DFT (r2SCAN) predicts that Pt on one Ni site paired with C displaced from the center of a second, vacant Ni site in nickel monosilicide (NiSi) (Pnma) (MnP structure type, 96-site cell, separated by 3.37 Å (2.69 Å between the unrelaxed lattice sites), 1 common host neighbour(s), C with 4 Si and 1 Ni neighbours) has a shortest C-Si distance of 1.89 Å and a displacement of C off the lattice site of 0.93 Å. r2SCAN+rVV10 on rev-vdW-DF2 geometries predicts that an ordered monolayer of the amine C12H27N (R-NH2 → RNH2*, R = dodecyl) on unpassivated (010) face of β-Ga₂O₃ (remark: not checked against measurements; the uncoated surface has a lower, rebuilt form; a small difference, which magnifies errors; at one density or more, includes a rearrangement of the surface) has a reaction energy per added molecule (on going from 1.46 to 2.91 per nm², negative if favourable) of -2.4 eV and a reaction energy per added molecule (on going from 2.91 to 4.37 per nm², negative if favourable) of -2.3 eV. r2SCAN+rVV10 on rescaled r2SCAN geometries gives a chlorine interstitial in TiAlN₂ (I4₁/amd) (minimum-energy configuration, Cl uptake from Cl₂ gas) (remark: not checked against measurements; the small cell strains the interstitial, raising its energy) a solution energy (without zero-point energy) of 7.41 eV and a solution energy (with zero-point energy from r2SCAN) of 7.45 eV. DFT (r2SCAN) gives an H that isn't a hydroxyl's at an O vacancy holding one H (charge 0; with one electron trapped on metals) in underdense amorphous InGaZnO₄ of density 5.24 g/cm³ (remark: not checked against measurements; a learned potential made the glass; such forms are almost never the stable ones; some sites may ionize in a larger cell; some sites aren't minima in HSE06; some sites have a separate and much higher structure than the next lower charge's) an isotropic ¹H hyperfine coupling (mean over the 6 sites where it's bonded to 1 Ga and 1 Zn) of 20 MHz, an isotropic ¹H hyperfine coupling (mean over the 9 sites where it's bonded to 1 In and 1 Zn) of 94 MHz and an isotropic ¹H hyperfine coupling (mean over the 5 sites where it's bonded to 2 Zn) of 76 MHz. B2GP-PLYP-D3(BJ)//ωB97X-D3(BJ) predicts that the gas-phase dissociative ionization e⁻ + Mg(EtCp)F → MgF + EtCp⁺ + 2 e⁻ (remark: not checked against measurements; a ground state's spin is unsure) has a thermochemical threshold energy at 0 K of 11.27 eV. HSE06 on r2SCAN geometries gives an O atom (bonded to 1 In, 1 Ga and 2 Zn; 3.04 Å from the defect) at an O vacancy holding one H (charge +1; as H on metal; the missing O was bonded to 4 Zn; nearest metals Zn at 1.9 Å, Zn at 1.9 Å, Zn at 1.9 Å, Zn at 2.2 Å and Ga at 3.4 Å) in amorphous oxide with a metal composition of In:Ga:Zn = 5:1:6 (remark: such values missed their lab check; a learned potential made the glass) a quadrupole coupling C_Q of ¹⁷O of 2.09 MHz. PBEsol (partly with r2SCAN force constants) + T-matrix and Boltzmann transport predicts that an oxygen-for-germanium substitution in zinc-blende GeSi (ordered supercell, q = -1, 1 unpaired electron, off-site O (interstitial–vacancy-like), no phonon–carrier scattering, 1×10²⁰ cm⁻³) (remark: the same calculation in r2SCAN missed its lab check on dopants that give free carriers; leaves out scattering by the defect's spin or reorientation; from a small supercell, whose images affect the defect strongly; the real, disordered material conducts heat much less well; rough, as an atom is too loosely held to be harmonic; the force constants are rough) has a lattice thermal conductivity at 200 K of 36.1 W/(m K), a lattice thermal conductivity at 400 K of 22.2 W/(m K) and a lattice thermal conductivity at 600 K of 17.1 W/(m K). DD-PBE0 on HSE06 geometries predicts that F on O's site next to N on O's site in monoclinic ZrO2 (P21/c) (charge +1, spin 1/2, on the O site with 3 Zr at a mean 2.09 Å and the O site with 3 Zr at a mean 2.09 Å, about C1 symmetry, nucleus: Zr with 5 O at 2.05 to 2.22 Å, 1 N at 2.13 Å and 1 F at 2.35 Å, 2.13 Å from the atom with the most spin) (remark: this charge is never the stable one) has a net spin on the atom (in its Voronoi cell) of -0.005 electrons. PBEsol on r2SCAN geometries gives a primary knock-on magnesium atom in magnesium oxide (MgO) (Fm-3m) (primary knock-on atom with 6 bonds to O, initial kinetic energy 74 eV, directed along [-1 -0.88 -0.23], 42° from head-on with a bonded neighbor, aimed 0.6 Å wide of the Mg atom 2.9 Å ahead, one 184-atom simulation at 0 K) (remark: not checked against measurements; may depend on the cell's size, as an interstitial ended nearer an image of its vacancy) an energy stored in the relaxed damage of 9.73 eV. HSE06 ΔSCF on r2SCAN+rVV10 geometries gives a surface Hf atom (bonded to 6 O, and to Cl of the adsorbate; 1.5 Å below the adsorbate-free surface's top heavy atom) beside intact adsorbed SiCl2 on hydroxylated monoclinic HfO2(-111), with 2.3 terminal OH and 2.3 bridging OH per nm² (coverage 0.76 per nm²) (remark: its lab check passed, but had no case like this; at best metastable, as a reacted form is lower; less sure, as electrons probably drifted into a level that the hole pulls down; less sure for a transition metal in a compound) a core-level Hf 4f7/2 binding-energy shift (relative to the substrate's own line) of 0.26 eV. PBEsol ΔSCF on r2SCAN+rVV10 geometries predicts that a surface Co atom (bonded to H and 9 Co, and to B of the adsorbate; 0.1 Å above the adsorbate-free surface's top heavy atom; one of 2 alike) beside the adsorbed product of the step B2H6 → H* + B2H5* (B2H6 dissociates at its B-H bond) on bare Co(0001) (coverage 1.19 per nm²) (remark: its lab check passed, but had no case like this; the product may have lower forms; about the mean of a spin-split line) has a core-level Co 2p3/2 binding-energy shift (relative to the substrate's own line) of -0.13 eV. hybrid DFT (HSE06) gives an arsenic-for-silicon substitution complexed with a silicon-site vacancy in 4H-silicon carbide (P6₃mc) (one Si(h) and one Si(k) site, total magnetic moment 1 μB in charge state -2 and 0 μB in charge state -3, metastable configuration for charge -2) (remark: such values missed their lab check) a relaxation energy (charge -2, from the geometry of charge -3) of 0.37 eV, a Huang Rhys factor (charge -2, from the geometry of charge -3) of 4.9, an effective phonon energy (charge -2, along the -2/-3 configuration coordinate) of 67 meV, a relaxation energy (charge -3, from the geometry of charge -2) of 0.41 eV, a Huang Rhys factor (charge -3, from the geometry of charge -2) of 5.1 and an effective phonon energy (charge -3, along the -2/-3 configuration coordinate) of 72 meV. HSE06 on r2SCAN geometries gives an O atom (neighbours Zn at 1.98 Å (which has 4 O), In at 2.09 Å (4 O), In at 2.18 Å (6 O), In at 2.23 Å (6 O); 3.18 Å from the defect) at an O vacancy holding one H (charge +1; as H on metal; the missing O was bonded to 3 In and 1 Zn; nearest metals In at 2.1 Å, Zn at 2.4 Å, In at 2.6 Å, In at 2.7 Å and In at 3.0 Å) in amorphous In-Zn-O with In:Zn = 2:1 (remark: such values missed their lab check; a learned potential made the glass; includes a lasting rearrangement of the glass) a quadrupole coupling C_Q of ¹⁷O of -3.14 MHz and a field-gradient asymmetry η of 0.12. DFT-PBEsol gives the band of the O-H stretch of weakly hydrogen-bonded OH bonded to Si (one mode per cell) at the reacting site before the step O-H* + (O)2MoCl3* → (O)3MoCl2* + HCl (earlier: MoCl5 binds at O-H and loses Cl as HCl, then the grafted group loses Cl as HCl to another O-H) on amorphous SiO2 with 4.1 OH per nm² (1.5 nm² cell) (remark: not checked against measurements; one small patch, and a learned potential made the glass) an infrared intensity (per cell, field normal to the surface) of 63 km/mol. PBEsol ΔSCF on r2SCAN geometries predicts that a gallium-for-germanium substitution complexed with a hydrogen interstitial in tetragonal germania (charge 0, atom: Ga with 6 O at 1.88 to 2.06 Å, part of the defect) (remark: such values missed their lab check, which had only other elements) has a core-level Ga 2p binding-energy shift (relative to Ga on Ge's site at charge -1) of 0.59 eV. DFT (r2SCAN) predicts that a Ga atom (bonded to 4 O; 2.79 Å from the defect) at an O vacancy holding two H (charge +2; as one H on metal and a hydroxyl; the missing O was bonded to 3 Ga; nearest metals Ga at 1.9 Å, Ga at 2.0 Å, Ga at 2.1 Å, Zn at 3.0 Å and Ga at 3.1 Å) in amorphous Ga-Zn-O with Ga:Zn = 5:1 (remark: not checked against measurements; a learned potential made the glass; without the cell's charged background, about 0.2 eV higher per unit of positive charge; with the core hole its sign may differ) has an initial-state Ga 1s binding-energy shift (relative to its element's mean in the defect-free film) of 0.20 eV and an initial-state Ga 1s binding-energy shift (relative to the same atom without the defect) of 0.15 eV.